Relaxed structures from a DFT study of CH3F adsorbed on Rh(100)

They can include metastable forms and reference structures, such as a clean host or a free molecule. Learned potentials proposed many of the starting structures, and made any amorphous part.

A slab (CFH3Rh80), relaxed in rev-vdW-DF2 with the first 48 atoms held:
85
Lattice="10.7803 0 0 0 10.7803 0 0 0 25" pbc="T T F"
Rh 0 0 6
Rh 2.695 0 6
Rh 5.39 0 6
Rh 8.085 0 6
Rh 0 2.695 6
Rh 2.695 2.695 6
Rh 5.39 2.695 6
Rh 8.085 2.695 6
Rh 0 5.39 6
Rh 2.695 5.39 6
Rh 5.39 5.39 6
Rh 8.085 5.39 6
Rh 0 8.085 6
Rh 2.695 8.085 6
Rh 5.39 8.085 6
Rh 8.085 8.085 6
Rh 1.347 1.347 7.906
Rh 4.043 1.347 7.906
Rh 6.738 1.347 7.906
Rh 9.433 1.347 7.906
Rh 1.347 4.043 7.906
Rh 4.043 4.043 7.906
Rh 6.738 4.043 7.906
Rh 9.433 4.043 7.906
Rh 1.347 6.738 7.906
Rh 4.043 6.738 7.906
Rh 6.738 6.738 7.906
Rh 9.433 6.738 7.906
Rh 1.347 9.433 7.906
Rh 4.043 9.433 7.906
Rh 6.738 9.433 7.906
Rh 9.433 9.433 7.906
Rh 0 0 9.811
Rh 2.695 0 9.811
Rh 5.39 0 9.811
Rh 8.085 0 9.811
Rh 0 2.695 9.811
Rh 2.695 2.695 9.811
Rh 5.39 2.695 9.811
Rh 8.085 2.695 9.811
Rh 0 5.39 9.811
Rh 2.695 5.39 9.811
Rh 5.39 5.39 9.811
Rh 8.085 5.39 9.811
Rh 0 8.085 9.811
Rh 2.695 8.085 9.811
Rh 5.39 8.085 9.811
Rh 8.085 8.085 9.811
Rh 1.349 1.347 11.733
Rh 9.433 1.346 11.731
Rh 4.045 1.35 11.739
Rh 6.734 1.35 11.738
Rh 1.349 4.044 11.733
Rh 4.046 4.039 11.739
Rh 6.734 4.04 11.738
Rh 9.433 4.044 11.731
Rh 1.347 6.738 11.734
Rh 4.041 6.737 11.732
Rh 6.739 6.737 11.732
Rh 9.434 6.739 11.733
Rh 1.347 9.432 11.734
Rh 4.042 9.434 11.732
Rh 6.739 9.434 11.733
Rh 9.434 9.431 11.734
Rh -0.001 0.001 13.557
Rh 2.695 0 13.557
Rh 8.085 0.001 13.556
Rh -0.001 2.695 13.553
Rh 2.686 2.695 13.555
Rh 5.388 2.696 13.589
Rh 8.096 2.694 13.55
Rh 2.696 5.39 13.557
Rh 5.391 5.399 13.553
Rh 8.084 5.389 13.555
Rh 10.779 5.39 13.557
Rh 0 8.085 13.557
Rh 2.695 8.085 13.557
Rh 5.39 8.084 13.554
Rh 8.085 8.085 13.557
Rh 5.391 10.771 13.555
F 5.435 2.647 16.183
H 7.452 2.412 16.412
H 6.8 4.068 16.723
C 6.63 2.992 16.858
H 6.495 2.737 17.916

A slab (CFH3Rh80), relaxed in rev-vdW-DF2 with the first 48 atoms held:
85
Lattice="10.7803 0 0 0 10.7803 0 0 0 25" pbc="T T F"
Rh 0 0 6
Rh 2.695 0 6
Rh 5.39 0 6
Rh 8.085 0 6
Rh 0 2.695 6
Rh 2.695 2.695 6
Rh 5.39 2.695 6
Rh 8.085 2.695 6
Rh 0 5.39 6
Rh 2.695 5.39 6
Rh 5.39 5.39 6
Rh 8.085 5.39 6
Rh 0 8.085 6
Rh 2.695 8.085 6
Rh 5.39 8.085 6
Rh 8.085 8.085 6
Rh 1.347 1.347 7.906
Rh 4.043 1.347 7.906
Rh 6.738 1.347 7.906
Rh 9.433 1.347 7.906
Rh 1.347 4.043 7.906
Rh 4.043 4.043 7.906
Rh 6.738 4.043 7.906
Rh 9.433 4.043 7.906
Rh 1.347 6.738 7.906
Rh 4.043 6.738 7.906
Rh 6.738 6.738 7.906
Rh 9.433 6.738 7.906
Rh 1.347 9.433 7.906
Rh 4.043 9.433 7.906
Rh 6.738 9.433 7.906
Rh 9.433 9.433 7.906
Rh 0 0 9.811
Rh 2.695 0 9.811
Rh 5.39 0 9.811
Rh 8.085 0 9.811
Rh 0 2.695 9.811
Rh 2.695 2.695 9.811
Rh 5.39 2.695 9.811
Rh 8.085 2.695 9.811
Rh 0 5.39 9.811
Rh 2.695 5.39 9.811
Rh 5.39 5.39 9.811
Rh 8.085 5.39 9.811
Rh 0 8.085 9.811
Rh 2.695 8.085 9.811
Rh 5.39 8.085 9.811
Rh 8.085 8.085 9.811
Rh 1.349 1.347 11.733
Rh 9.433 1.346 11.731
Rh 4.045 1.35 11.739
Rh 6.734 1.35 11.738
Rh 1.349 4.044 11.733
Rh 4.046 4.039 11.739
Rh 6.734 4.04 11.738
Rh 9.433 4.045 11.731
Rh 1.347 6.738 11.734
Rh 4.041 6.737 11.732
Rh 6.739 6.737 11.732
Rh 9.434 6.739 11.733
Rh 1.347 9.432 11.734
Rh 4.042 9.434 11.733
Rh 6.739 9.434 11.733
Rh 9.434 9.432 11.734
Rh -0.001 0.001 13.557
Rh 2.695 0 13.557
Rh 8.085 0.001 13.556
Rh -0.001 2.695 13.553
Rh 2.686 2.695 13.555
Rh 5.388 2.696 13.59
Rh 8.096 2.694 13.55
Rh -0.001 5.39 13.557
Rh 2.696 5.39 13.557
Rh 5.391 5.399 13.553
Rh 8.084 5.39 13.555
Rh 0 8.085 13.557
Rh 2.695 8.085 13.557
Rh 5.39 8.084 13.554
Rh 8.085 8.085 13.557
Rh 5.391 10.771 13.555
F 5.433 2.656 16.182
H 7.463 2.564 16.409
H 6.698 4.175 16.702
C 6.603 3.091 16.851
H 6.488 2.84 17.912

A slab (CFH3Rh80), relaxed in rev-vdW-DF2 with the first 48 atoms held:
85
Lattice="10.7803 0 0 0 10.7803 0 0 0 25" pbc="T T F"
Rh 0 0 6
Rh 2.695 0 6
Rh 5.39 0 6
Rh 8.085 0 6
Rh 0 2.695 6
Rh 2.695 2.695 6
Rh 5.39 2.695 6
Rh 8.085 2.695 6
Rh 0 5.39 6
Rh 2.695 5.39 6
Rh 5.39 5.39 6
Rh 8.085 5.39 6
Rh 0 8.085 6
Rh 2.695 8.085 6
Rh 5.39 8.085 6
Rh 8.085 8.085 6
Rh 1.347 1.347 7.906
Rh 4.043 1.347 7.906
Rh 6.738 1.347 7.906
Rh 9.433 1.347 7.906
Rh 1.347 4.043 7.906
Rh 4.043 4.043 7.906
Rh 6.738 4.043 7.906
Rh 9.433 4.043 7.906
Rh 1.347 6.738 7.906
Rh 4.043 6.738 7.906
Rh 6.738 6.738 7.906
Rh 9.433 6.738 7.906
Rh 1.347 9.433 7.906
Rh 4.043 9.433 7.906
Rh 6.738 9.433 7.906
Rh 9.433 9.433 7.906
Rh 0 0 9.811
Rh 2.695 0 9.811
Rh 5.39 0 9.811
Rh 8.085 0 9.811
Rh 0 2.695 9.811
Rh 2.695 2.695 9.811
Rh 5.39 2.695 9.811
Rh 8.085 2.695 9.811
Rh 0 5.39 9.811
Rh 2.695 5.39 9.811
Rh 5.39 5.39 9.811
Rh 8.085 5.39 9.811
Rh 0 8.085 9.811
Rh 2.695 8.085 9.811
Rh 5.39 8.085 9.811
Rh 8.085 8.085 9.811
Rh 6.737 1.346 11.732
Rh 9.434 1.347 11.733
Rh 1.35 1.35 11.739
Rh 4.039 1.351 11.739
Rh 1.35 4.039 11.738
Rh 4.04 4.039 11.738
Rh 6.737 4.044 11.732
Rh 9.434 4.043 11.733
Rh 1.346 6.737 11.731
Rh 4.044 6.738 11.731
Rh 6.739 6.739 11.733
Rh 9.432 6.738 11.734
Rh 1.347 9.434 11.733
Rh 4.044 9.434 11.733
Rh 6.738 9.432 11.734
Rh 9.432 9.432 11.734
Rh 0 0 13.557
Rh 5.39 0.001 13.557
Rh 8.085 0 13.557
Rh 2.696 2.693 13.59
Rh 5.399 2.696 13.552
Rh 8.084 2.695 13.554
Rh 10.771 2.695 13.555
Rh 0.001 5.39 13.556
Rh 2.694 5.401 13.551
Rh 5.39 5.389 13.555
Rh 8.085 5.39 13.557
Rh 0.001 8.084 13.557
Rh 2.695 8.084 13.553
Rh 5.39 8.084 13.557
Rh 8.085 8.085 13.557
Rh 2.695 10.771 13.555
F 2.646 2.735 16.181
H 2.666 4.767 16.407
H 4.225 3.912 16.726
C 3.135 3.879 16.856
H 2.861 3.779 17.914

A slab (CFH3Rh80), relaxed in rev-vdW-DF2 with the first 48 atoms held:
85
Lattice="10.7803 0 0 0 10.7803 0 0 0 25" pbc="T T F"
Rh 0 0 6
Rh 2.695 0 6
Rh 5.39 0 6
Rh 8.085 0 6
Rh 0 2.695 6
Rh 2.695 2.695 6
Rh 5.39 2.695 6
Rh 8.085 2.695 6
Rh 0 5.39 6
Rh 2.695 5.39 6
Rh 5.39 5.39 6
Rh 8.085 5.39 6
Rh 0 8.085 6
Rh 2.695 8.085 6
Rh 5.39 8.085 6
Rh 8.085 8.085 6
Rh 1.347 1.347 7.906
Rh 4.043 1.347 7.906
Rh 6.738 1.347 7.906
Rh 9.433 1.347 7.906
Rh 1.347 4.043 7.906
Rh 4.043 4.043 7.906
Rh 6.738 4.043 7.906
Rh 9.433 4.043 7.906
Rh 1.347 6.738 7.906
Rh 4.043 6.738 7.906
Rh 6.738 6.738 7.906
Rh 9.433 6.738 7.906
Rh 1.347 9.433 7.906
Rh 4.043 9.433 7.906
Rh 6.738 9.433 7.906
Rh 9.433 9.433 7.906
Rh 0 0 9.811
Rh 2.695 0 9.811
Rh 5.39 0 9.811
Rh 8.085 0 9.811
Rh 0 2.695 9.811
Rh 2.695 2.695 9.811
Rh 5.39 2.695 9.811
Rh 8.085 2.695 9.811
Rh 0 5.39 9.811
Rh 2.695 5.39 9.811
Rh 5.39 5.39 9.811
Rh 8.085 5.39 9.811
Rh 0 8.085 9.811
Rh 2.695 8.085 9.811
Rh 5.39 8.085 9.811
Rh 8.085 8.085 9.811
Rh 1.349 1.349 11.733
Rh 4.043 1.347 11.734
Rh 6.737 1.346 11.734
Rh 9.432 1.348 11.733
Rh 1.345 4.045 11.739
Rh 4.041 4.042 11.733
Rh 6.738 4.041 11.731
Rh 9.437 4.045 11.738
Rh 1.344 6.734 11.739
Rh 4.042 6.739 11.733
Rh 6.737 6.74 11.731
Rh 9.436 6.735 11.738
Rh 1.349 9.432 11.732
Rh 4.043 9.433 11.734
Rh 6.737 9.434 11.733
Rh 9.432 9.432 11.732
Rh 0 -0.001 13.554
Rh 2.695 0 13.557
Rh 5.39 0 13.557
Rh 8.085 0 13.557
Rh -0.001 2.686 13.555
Rh 2.695 2.695 13.557
Rh 5.391 2.696 13.557
Rh 8.085 2.696 13.556
Rh 0.002 5.392 13.589
Rh 2.704 5.39 13.555
Rh 5.391 5.39 13.553
Rh 8.074 5.389 13.55
Rh -0.001 8.094 13.553
Rh 2.694 8.085 13.557
Rh 5.391 8.085 13.557
Rh 8.086 8.084 13.555
F 10.727 5.345 16.186
H 8.699 5.16 16.374
H 9.391 6.789 16.738
C 9.529 5.706 16.849
H 9.637 5.421 17.902

A slab (CFH3Rh80), relaxed in rev-vdW-DF2 with the first 48 atoms held:
85
Lattice="10.7803 0 0 0 10.7803 0 0 0 25" pbc="T T F"
Rh 0 0 6
Rh 2.695 0 6
Rh 5.39 0 6
Rh 8.085 0 6
Rh 0 2.695 6
Rh 2.695 2.695 6
Rh 5.39 2.695 6
Rh 8.085 2.695 6
Rh 0 5.39 6
Rh 2.695 5.39 6
Rh 5.39 5.39 6
Rh 8.085 5.39 6
Rh 0 8.085 6
Rh 2.695 8.085 6
Rh 5.39 8.085 6
Rh 8.085 8.085 6
Rh 1.347 1.347 7.906
Rh 4.043 1.347 7.906
Rh 6.738 1.347 7.906
Rh 9.433 1.347 7.906
Rh 1.347 4.043 7.906
Rh 4.043 4.043 7.906
Rh 6.738 4.043 7.906
Rh 9.433 4.043 7.906
Rh 1.347 6.738 7.906
Rh 4.043 6.738 7.906
Rh 6.738 6.738 7.906
Rh 9.433 6.738 7.906
Rh 1.347 9.433 7.906
Rh 4.043 9.433 7.906
Rh 6.738 9.433 7.906
Rh 9.433 9.433 7.906
Rh 0 0 9.811
Rh 2.695 0 9.811
Rh 5.39 0 9.811
Rh 8.085 0 9.811
Rh 0 2.695 9.811
Rh 2.695 2.695 9.811
Rh 5.39 2.695 9.811
Rh 8.085 2.695 9.811
Rh 0 5.39 9.811
Rh 2.695 5.39 9.811
Rh 5.39 5.39 9.811
Rh 8.085 5.39 9.811
Rh 0 8.085 9.811
Rh 2.695 8.085 9.811
Rh 5.39 8.085 9.811
Rh 8.085 8.085 9.811
Rh 1.349 1.347 11.731
Rh 4.044 1.348 11.734
Rh 6.737 1.349 11.733
Rh 9.431 1.348 11.731
Rh 1.349 4.044 11.733
Rh 4.043 4.042 11.734
Rh 6.737 4.042 11.734
Rh 9.432 4.044 11.733
Rh 1.345 6.741 11.739
Rh 4.042 6.737 11.732
Rh 6.738 6.736 11.732
Rh 9.436 6.741 11.739
Rh 1.345 9.429 11.738
Rh 4.042 9.434 11.733
Rh 6.738 9.434 11.732
Rh 9.436 9.429 11.738
Rh 0.001 0.011 13.55
Rh 2.694 0 13.556
Rh 5.39 0 13.557
Rh 0 2.694 13.553
Rh 2.695 2.694 13.557
Rh 5.39 2.695 13.557
Rh 8.086 2.694 13.557
Rh 0 5.381 13.555
Rh 2.695 5.39 13.557
Rh 5.39 5.391 13.557
Rh 8.085 5.391 13.557
Rh 2.705 8.086 13.555
Rh 5.391 8.085 13.554
Rh 8.076 8.086 13.553
Rh 10.779 8.083 13.589
Rh 8.086 10.779 13.555
F 0.054 8.15 16.184
H 0.345 10.164 16.384
H 9.455 9.56 16.717
C 10.528 9.363 16.845
H 0.008 9.236 17.904
